Simulation summary

[PBEsol+SOC] stannite Cu2CdSiTe4 (I-42m), Fe substituting for Cu, 1 in 8: net spin magnetic moment per cell = 3.075 Bohr magnetons, maximum spin magnetic moment on a single atom = 2.692 Bohr magnetons, largest absolute orbital contribution to an atom's magnetic moment = 0.122 Bohr magnetons